compound & symmetry & system & theory & remark & result \\
\hline
H5InK2 & P4/mmm & - & SevenNet-0 (machine-learned potential) & - & incompressibility 17 GPa \\
AlAsGaN & P3m1 & at p = 6 GPa & LDA+SOC & - & atomic volume 15.3 Å3/atom \\
WRu2Ag & Ama2 & - & DFT-r2SCAN & - & atomic volume 14.7 Å3/atom \\
Z-phase CrNNb & - & uniaxial [001] strain of -2% & DFT-r2SCAN & without LO-TO splitting & highest phonon wavenumber at q = 0 (without LO–TO splitting) 611 cm-1 \\
ordered LiBa0.5Ca0.5P & P-3m1 & - & DFT (LDA) & - & atomic volume 20.6 Å3/atom \\
Hf2Ti2N3 & Imm2 & - & r²SCAN+SOC & - & ΔH_f -1.65 eV per atom \\
PtRuSc2 & P4/mmm & +1% (100) biaxial strain & SOGGA & doubtful & electronic density of states near the Fermi level (within about 0.2 eV) 0.239 states/eV per atom; ⟨v_F⟩ 5.177 10⁵ m/s \\
FeSc & Pm-3m & - & DFT-PBEsol & - & atomic volume 14.8 Å3/atom \\
Ag2AsBiO6 & C2 & - & SevenNet-0 (machine-learned potential) & - & G_Hill 14.43 GPa; E_Hill 40.71 GPa; highest Γ-point phonon frequency of the simulation cell 591.8 cm-1; Poisson's ratio ν_H in the Hill approximation 0.411; v_L (polycrystal) 3.763 km/s; speed of sound (shear waves, polycrystal) 1.461 km/s \\
ordered Tl2Sb0.5P0.5Bi & I-4 & - & MACE-MPA-0 (machine-learned potential) & - & G_Hill 4.59 GPa; E_Hill 13.14 GPa; c11 39.03 GPa; c12 28.94 GPa; c13 28.44 GPa; c33 38.00 GPa \\
Ca2NiPdZn & Imm2 & +1.5% (001) biaxial strain & DFT-r2SCAN & - & electronic density of states near the Fermi level (within about 0.2 eV) 0.463 states/eV per atom; E(ε) − E(0) 2.545 meV/atom; mean in-plane stress σ_∥ (positive = tensile) 1.440 GPa \\
AlCuZr2 & I4/mmm & - & PET-MAD-S 1.6 (machine-learned potential) & - & atomic volume 18.1 Å3/atom \\